First-principles data

Calculations on a lithium interstitial complexed with carbon replacing silicon in low quartz (SiO2) (q = -1) with r2SCAN (remark: such values missed their lab check) yield an initial-state shift in O 1s core-electron binding energy (ΔCEBE) from its perfect-crystal value, for a single atom 1.6 Å from the defect center of -3.50 eV, an initial-state shift in O 1s core-electron binding energy (ΔCEBE) from its perfect-crystal value, for a single atom 1.7 Å from the defect center of -0.25 eV, an initial-state shift in O 1s core-electron binding energy (ΔCEBE) from its perfect-crystal value, for a single atom 1.8 Å from the defect center of -0.28 eV, an initial-state shift in O 1s core-electron binding energy (ΔCEBE) from its perfect-crystal value, for a single atom 2.1 Å from the defect center of -3.73 eV, an initial-state shift in Si 2p core-electron binding energy (ΔCEBE) from its perfect-crystal value, for a single atom 2.9 Å from the defect center of -2.10 eV and an initial-state shift in Si 2p core-electron binding energy (ΔCEBE) from its perfect-crystal value, for a single atom 3.1 Å from the defect center of -0.62 eV.
Calculations on the gas-phase reaction CH3C(O)OH + Si(OH)3(Si(OH)3) → SiH(OH)3 + Si(OH)3(OC(O)(CH3)) (second reactant: a molecular model of an oxygen vacancy, which is an Si-Si bond; surface modeled: silica) with transition-state theory with Eckart tunneling on PW6B95-D3(BJ)//ωB97X-D3(BJ) (remark: not checked against measurements) yield a log10 of the bimolecular rate constant in cm³/(molecule·s) at 100 °C (high-pressure limit) of -31.8, a log10 of the bimolecular rate constant in cm³/(molecule·s) at 200 °C (high-pressure limit) of -28.6, a log10 of the bimolecular rate constant in cm³/(molecule·s) at 300 °C (high-pressure limit) of -26.4 and a log10 of the bimolecular rate constant in cm³/(molecule·s) at 400 °C (high-pressure limit) of -24.9.
Calculations on the gas-phase reaction ZrCl2(NH2)2 → ZrCl2(NH2) + NH2 with PBE0-D3(BJ) yield a Zr-N bond length to the leaving ligand in the reactant of 2.008 angstrom, a Σ(Wiberg-Mayer bond orders) to the leaving ligand of 1.12, a relaxed force constant of the dissociating bond of 330 N/m, a sum of Bader atomic charges over the leaving ligand in the reactant of -0.55 e and a vertical electronic dissociation energy (unrelaxed fragments) of 439 kJ/mol.
Calculations on a Hf atom (in C6H18HfN3; bonded to 3 N, and to 3 O of the surface) of the adsorbed product of the step O-H* + Hf(NMe2)4 → O-Hf(NMe2)3* + HNMe2 on MgO with a hydroxylated (111) face carrying bridging OH at an areal density of 13.1 nm⁻² (1.09 nm⁻² coverage) with PBEsol ΔSCF on r2SCAN+rVV10 geometries (remark: not checked against measurements; the product may have lower forms; less sure for a transition metal in a compound) yield a change in hafnium 4f7/2 binding energy from Hf bound to 4 N in tetrakis(dimethylamino)hafnium gas of -2.10 eV.
Calculations on the band of the wag of SiH2 bonded to Cl and Si (one mode per cell) at the reacting site before the step SiH2Cl* → SiH* + HCl(g) (at two bonded surface atoms (Si-SiH2Cl and Si-H)) on Si(110) slab with H atoms on the remaining surface sites (supercell cross-section 1.3 nm²) with rev-vdW-DF2 yield a band position (harmonic approximation) of 775 cm^-1.
With r2SCAN-D4//ωB97X-D3(BJ), we obtain for the gas-phase dissociation PbI3 → PbI2 + I (remark: not checked against measurements) a bond strength (BDE, 0 K) of 0.77 eV.
With binary-encounter-Bethe (BEB) theory on Hartree-Fock orbitals with an ωB97M-V threshold, we obtain for gaseous PtBr(CO) (name: bromo(carbonyl)platinum) (remark: not checked against measurements; Hartree-Fock's electronic state may differ from DFT's) a total electron-impact ionization cross section Q_ion(70 eV) of 12.2 Å², a total electron-impact ionization cross section Q_ion(100 eV) of 11.8 Å², a total electron-impact ionization cross section Q_ion(200 eV) of 9.52 Å², a total electron-impact ionization cross section Q_ion(500 eV) of 5.69 Å² and a total electron-impact ionization cross section Q_ion(1000 eV) of 3.48 Å².
With B2GP-PLYP-D3(BJ)//ωB97X-D3(BJ), we obtain for the gas-phase dissociative electron attachment e⁻ + BiPh → Bi⁻ + Ph (remark: not checked against measurements) a thermochemical threshold at 0 K of 1.30 eV.
Calculations on one Au atom on free-standing monolayer 1H-WS2 with one S vacancy in the upper face with rev-vdW-DF2 on r2SCAN+rVV10 geometries (remark: not checked against measurements) yield a crossing barrier from the upper face to the lower face, with the landed adatom as initial state of 6.59 eV and an energy barrier for penetration through the sheet from below, measured from the landing site of 4.82 eV.
With optB88-vdW//rev-vdW-DF2, we obtain for the reaction HfBr3* → HfBr2* + Br* on Hf/N-terminated HfN(100) (remark: this method puts whole depositions too far uphill; the program warned about an electronic state) a Δ_rE for separately adsorbed species of -0.18 eV.
Calculations on the gas-phase dissociative ionization e⁻ + ZnEt(NHtBu) → ZnEt + NHtBu⁺ (rearranged) + 2 e⁻ with ωB97M-V//ωB97X-D3(BJ) (remark: not checked against measurements) yield a thermochemical threshold at 0 K of 8.24 eV.
With r2SCAN, we obtain for an O atom (bonded to 2 In and 1 Ga at 1.85 to 2.24 Å) in amorphous In-Ga-Zn-O (In:Ga:Zn = 2:2:1) (no defects, quench #1) (remark: such values missed their lab check; a learned potential made the glass) a ¹⁷O quadrupole coupling constant (C_Q) of 4.90 MHz and a quadrupole asymmetry parameter η of 0.65.
Calculations on monoclinic (P21/c) Hf0.5Zr0.5O2 with S on 6.25% of the anion sites (stress-free, one quasi-random Hf16Zr16O60S4 cell) with r2SCAN+rVV10 yield a monoclinic angle β of 98.6 ° and a volume per cation of 35.25 Å³.
Calculations on acid hydrolysis of the Si–O bond in Si(OH)3-OTi(OH)3 (titanium silicate cluster model) with H3O⁺ in aqueous solution (3 extra explicit H2O, [etchant] = 1 M, associative pathway) with r2SCAN-D4/SMD//B3LYP-D4 (remark: this method missed its lab check; the change with temperature is unreliable; the metal has fewer neighbors than in many solids, so may react far more easily than its film; the metal may hold too few waters; forms with a further bridge, which can be much lower, were left out) yield a base-10 logarithm of the per-bond Eyring rate in s⁻¹ at 80 °C and an etchant concentration of 1 mol L⁻¹ of 1.3 and a base-10 logarithm of the per-bond Eyring rate in s⁻¹ at 160 °C and an etchant concentration of 1 mol L⁻¹ of 1.2.
With HSE06 (relaxed in HSE06), we obtain for an O vacancy in amorphous InGaZnO4 of low density (5.53 g/cm³) (mean over sites, Fermi level at the conduction band minimum, against ½O2) (remark: a learned potential made the glass; not checked against measurements; some of its traps are shallow in r2SCAN, and may ionise in a larger cell) a ΔE_f (charge 0) of 3.36 eV.
Calculations on O at the Σ3 (111)[1-10] STGB in bcc Mo (interstitial site, solute coverage 5.82 atoms/nm²) with r2SCAN yield a minimum O-Mo distance of 2.10 angstrom, a Bader charge of the O solute of -1.26 e and a GB expansion along the plane normal, referenced to the clean GB of 0.20 angstrom.